Computed values

Ga2Zn2VZrHf2 [C222, orthorhombic] by WC (remark: doubtful: it includes the strain energy of another functional's geometry) => excess enthalpy over a mechanical mixture of I-4m2 HfZrZnGa and I-4m2 HfVZnGa 26.15 meV/atom